{"compound": "C15b MgYNi₄", "method": "PBEsol", "volume [Å³/atom]": 14}
{"compound": "Ag₄Sn₃Se₈", "space_group": "No. 166", "system": "-2.4% (112̄0) biaxial strain", "method": "r2SCAN", "volume [Å³/atom]": 24}
{"compound": "Pt2Ag3", "space_group": "I4/mmm", "method": "OFR2", "volume [Å³/atom]": 16}
{"compound": "Ti2TaMoC3", "space_group": "P-1", "system": "-0.5% biaxial strain in the (010) plane", "method": "HSE06", "volume [Å³/atom]": 12}